First-principles data

Compound, Case, Theory, Remark, Result
ZrO2 (polar orthorhombic Pca2₁) doped with Sr on 3.12% of the cation sublattice and charge-balanced by vacancies on 1.56% of O sites, "(111) film, +3% biaxial strain, Zr31SrO63 SQS cell, single domain, axis 1 = long axis, axis 3 ∥ P (fluorite reference)", r²SCAN, not checked against measurements; the polar phase is strongly distorted, elastic stiffness coefficient c11 (Voigt notation) 175 GPa; elastic stiffness coefficient c22 (Voigt notation) 329 GPa; elastic stiffness coefficient c33 (Voigt notation) 342 GPa; elastic stiffness coefficient c23 (Voigt notation) 96 GPa; elastic stiffness coefficient c13 (Voigt notation) 36 GPa; elastic stiffness coefficient c12 (Voigt notation) 60 GPa
"cerium-doped HfO2 in the polar Pca2_1 phase, Ce on 6.25% of cation sites", "(001) film, 0% biaxial strain, Hf30Ce2O64 SQS cell, single domain, axis 1 = long axis, axis 3 ∥ P (fluorite reference)", PBEsol, not checked against measurements, elastic stiffness coefficient c11 (Voigt notation) 376 GPa; elastic stiffness coefficient c22 (Voigt notation) 390 GPa; elastic stiffness coefficient c33 (Voigt notation) 381 GPa; elastic stiffness coefficient c23 (Voigt notation) 133 GPa; elastic stiffness coefficient c13 (Voigt notation) 120 GPa; elastic stiffness coefficient c12 (Voigt notation) 152 GPa
wz-GaN with a cation-site Lu concentration of 16.7%, "(0001) film, 0% epitaxial strain, one Ga40Lu8N48 SQS supercell, single-domain state", PBEsol, not checked against measurements, elastic stiffness coefficient c11 (Voigt notation) 287 GPa; elastic stiffness coefficient c12 (Voigt notation) 128 GPa; elastic stiffness coefficient c13 (Voigt notation) 110 GPa; elastic stiffness coefficient c33 (Voigt notation) 280 GPa; elastic stiffness coefficient c44 (Voigt notation) 76 GPa
wurtzite GaN with 4.17% Ca and 4.17% Ti on the cation sublattice, "cell and ions relaxed to zero stress, one Ga44Ca2Ti2N48 SQS cell, single ferroelectric domain", PBEsol, not checked against measurements, elastic stiffness coefficient c11 (Voigt notation) 315 GPa; elastic stiffness coefficient c12 (Voigt notation) 128 GPa; elastic stiffness coefficient c13 (Voigt notation) 100 GPa; elastic stiffness coefficient c33 (Voigt notation) 335 GPa; elastic stiffness coefficient c44 (Voigt notation) 83 GPa
polar orthorhombic (Pca21) HfO2 with Ba on 3.12% of the cation sites and compensating vacancies on 1.56% of the O sites, "(111) film at +2% biaxial strain, one quasi-random Hf31BaO63 cell, single domain, axis 1 the long one and 3 along the polarization as counted from fluorite", r2SCAN+rVV10, not checked against measurements, elastic stiffness coefficient c11 (Voigt notation) 301 GPa; elastic stiffness coefficient c22 (Voigt notation) 362 GPa; elastic stiffness coefficient c33 (Voigt notation) 367 GPa; elastic stiffness coefficient c23 (Voigt notation) 109 GPa; elastic stiffness coefficient c13 (Voigt notation) 77 GPa; elastic stiffness coefficient c12 (Voigt notation) 104 GPa
wurtzite AlN with 25% Be and 25% Ge on the cation sublattice, "cell and ions relaxed to zero stress, one Al24Be12Ge12N48 SQS cell, single ferroelectric domain", r²SCAN, not checked against measurements, elastic stiffness coefficient c11 (Voigt notation) 388 GPa; elastic stiffness coefficient c12 (Voigt notation) 119 GPa; elastic stiffness coefficient c13 (Voigt notation) 92 GPa; elastic stiffness coefficient c33 (Voigt notation) 401 GPa; elastic stiffness coefficient c44 (Voigt notation) 118 GPa
polar orthorhombic (Pca21) ZrO2 with La on 6.25% of the cation sites and W on 3.12% of the cation sites, "stress-free, one quasi-random Zr29La2WO64 cell, single domain, axis 1 the long one and 3 along the polarization as counted from fluorite", r²SCAN, not checked against measurements, elastic stiffness coefficient c11 (Voigt notation) 270 GPa; elastic stiffness coefficient c22 (Voigt notation) 346 GPa; elastic stiffness coefficient c33 (Voigt notation) 350 GPa; elastic stiffness coefficient c23 (Voigt notation) 117 GPa; elastic stiffness coefficient c13 (Voigt notation) 84 GPa; elastic stiffness coefficient c12 (Voigt notation) 101 GPa
wurtzite AlN with 12.5% Zn and 12.5% Hf on the cation sublattice, "cell and ions relaxed to zero stress, one Al36Zn6Hf6N48 SQS cell, single ferroelectric domain", r2SCAN+rVV10, not checked against measurements, elastic stiffness coefficient c11 (Voigt notation) 343 GPa; elastic stiffness coefficient c12 (Voigt notation) 147 GPa; elastic stiffness coefficient c13 (Voigt notation) 123 GPa; elastic stiffness coefficient c33 (Voigt notation) 274 GPa; elastic stiffness coefficient c44 (Voigt notation) 102 GPa
wurtzite Al0.67Sc0.33N with Zn on 8.33% of the cation sites and Si on 8.33% of the cation sites, "stress-free, one quasi-random Al24Sc16Si4Zn4N48 cell, single domain", r²SCAN, not checked against measurements, elastic stiffness coefficient c11 (Voigt notation) 299 GPa; elastic stiffness coefficient c12 (Voigt notation) 142 GPa; elastic stiffness coefficient c13 (Voigt notation) 128 GPa; elastic stiffness coefficient c33 (Voigt notation) 212 GPa; elastic stiffness coefficient c44 (Voigt notation) 93 GPa
wurtzite GaN with silicon substituted on 12.5% of cation sites and a compensating cation-vacancy concentration of 4.17% of cation sites, "cell and ions relaxed to zero stress, one Ga40Si6N48 SQS cell, single ferroelectric domain", HSE06, not checked against measurements, elastic stiffness coefficient c11 (Voigt notation) 354 GPa; elastic stiffness coefficient c12 (Voigt notation) 126 GPa; elastic stiffness coefficient c13 (Voigt notation) 92 GPa; elastic stiffness coefficient c33 (Voigt notation) 381 GPa; elastic stiffness coefficient c44 (Voigt notation) 98 GPa
"silicon-doped Hf0.5Zr0.5O2 in the polar Pca2_1 phase, Si on 3.12% of cation sites", "σ = 0, Zr16Hf15SiO64 SQS (one configuration), monodomain, direction 1 = longest axis, direction 3 = +P defined from the fluorite structure", r2SCAN+rVV10, not checked against measurements, elastic stiffness coefficient c11 (Voigt notation) 389 GPa; elastic stiffness coefficient c22 (Voigt notation) 389 GPa; elastic stiffness coefficient c33 (Voigt notation) 375 GPa; elastic stiffness coefficient c23 (Voigt notation) 132 GPa; elastic stiffness coefficient c13 (Voigt notation) 115 GPa; elastic stiffness coefficient c12 (Voigt notation) 151 GPa
wurtzite AlN with Yb on 16.7% of the cation sites, "stress-free, one quasi-random Al40Yb8N48 cell, single domain", r²SCAN, not checked against measurements, elastic stiffness coefficient c11 (Voigt notation) 329 GPa; elastic stiffness coefficient c12 (Voigt notation) 139 GPa; elastic stiffness coefficient c13 (Voigt notation) 120 GPa; elastic stiffness coefficient c33 (Voigt notation) 290 GPa; elastic stiffness coefficient c44 (Voigt notation) 102 GPa